Formula; Symmetry; System; Functional; Remark; ΔE_f [eV]
TiO(SO₄); C2/c; neutral Ti vacancy, Wyckoff position 4e at (0, 0.09, 0.25), Ti-rich limit; DFT (r2SCAN); -; 12.03
Ta₉VO₂₅; I4̄; neutral O vacancy, Wyckoff site 8g, x = 0.06, y = 0.43, z = 0.49, oxygen-rich environment; DFT (r2SCAN); -; 5.05
RbBF₄; Pnma; neutral B vacancy, B-rich regime; DFT (r2SCAN); -; 13.81
Ba3SbBO3; P63/mmc; neutral Ba vacancy, site 4f at 1/3 2/3 0.61, Ba-rich; r2SCAN+rVV10; -; 4.80
HfZr₄N₄; I4/m; neutral N vacancy, N-rich regime; DFT (r2SCAN); -; 3.83
Sr₃MoN₄; C2/c; neutral N vacancy, 8f site at (0.05, 0.22, 0.38), N-rich conditions; DFT (r2SCAN); -; 2.64
Hg₂ZnS₃; P3m1; neutral S vacancy, 1a site (0, 0, 0.25), S-rich conditions; DFT (r2SCAN); -; 0.82
Cu₃NiO(PO₄)₂; P2₁/c; neutral O vacancy, Wyckoff position 4e at (0.32, 0.06, 0.42), O-rich limit; r2SCAN+U; -; 3.10
Sr₇Zr(BO₃)₆; R3̄; neutral B vacancy, B-rich regime; DFT (r2SCAN); -; 8.49
UCu₄Al₈; I4/mmm; neutral Al vacancy, 8j site at (0.28, 0.5, 0), Al-rich conditions; DFT (r2SCAN); -; 0.99
Ni₇PdSi₈; P1̄; neutral Ni vacancy, 2i site at (0.47, 0.16, 0.62), Ni-rich conditions; DFT (r2SCAN); -; 2.01
FeSbO₂F₂; C2/c; neutral Sb vacancy, Sb-rich regime; r2SCAN+U; -; 5.98
SrRu₄Sb₁₂; Im3̄; neutral Sr vacancy, Sr-rich regime; DFT (r2SCAN); -; 3.79
Ba2Sc2(B2O5)(BO3)2; C2/c; neutral Sc vacancy, site 4a at 0 0 0, Sc-rich; DFT (r2SCAN); -; 13.42
SrGa4O7; C2/c; neutral Sr vacancy, Sr-rich; DFT (r2SCAN); -; 11.18
rhombohedral Cs₄PbBr₆; -; neutral Pb vacancy, Pb-rich regime; r2SCAN+rVV10; -; 4.97
AgInTe2; I-42d; neutral Te vacancy, Te-rich; r2SCAN+rVV10; -; 2.15
eulytine-type Bi₄Ge₃O₁₂; -; neutral Ge vacancy, Ge-rich regime; DFT (r2SCAN); -; 8.64
EuPt₂Si₂; P4/nmm; neutral Si vacancy, 2b site (0.75, 0.25, 0.5), under Si-rich conditions; DFT (r2SCAN); -; 1.55
Fe₂AlGe; Fm3̄m; neutral Al vacancy, Al-rich regime; DFT (r2SCAN); ends as Fe on Al's site beside a vacancy of Fe; 0.27
zeta-Mn₂N; -; neutral N vacancy, N-rich regime; DFT (r2SCAN); -; 1.34
tetragonal Lu₂Ge₂O₇; -; neutral O vacancy, 4a site (0.8, 0.8, 0), O-rich conditions; DFT (r2SCAN); -; 3.70
orthorhombic LaScO₃; -; neutral O vacancy, O-rich chemical potential, lattice site 4c, frac. coords. [0.47, 0.25, 0.6]; DFT (r2SCAN); -; 6.89
two-layer pseudowollastonite (CaSiO₃); -; neutral O vacancy, 8f site at (0.11, 0.31, 0.75), O-rich conditions; DFT (r2SCAN); -; 5.59
GaVO4; C2/m; neutral Ga vacancy, Ga-rich; DFT (r2SCAN); -; 8.21
Zr3GeO; Cmcm; neutral Ge vacancy, Ge-rich; DFT (r2SCAN); -; 3.63
HfSnO₄; Cmmm; neutral Sn vacancy, Sn-rich regime; DFT (r2SCAN); -; 11.80
MnPO₄; Pnma; neutral O vacancy, under oxygen-rich conditions, 8d position at fractional coordinates 0.17, 0.55, 0.25; r2SCAN+U; -; 3.00
MgIr₃Si₇; R3̄c; neutral Si vacancy, 36f site at (0.01, 0.2, 0.14), Si-rich conditions; DFT (r2SCAN); -; 1.96
BaPdGe₃; I4mm; neutral Ge vacancy, 4b site (0, 0.5, 0.25), under Ge-rich conditions; DFT (r2SCAN); -; 0.96
rhombohedral LaCuO₃; -; neutral O vacancy, O-rich regime; DFT (r2SCAN); -; 1.49
Ti₂CN; P4/mmm; neutral Ti vacancy, 1a site (0, 0, 0), Ti-rich conditions; DFT (r2SCAN); -; 4.97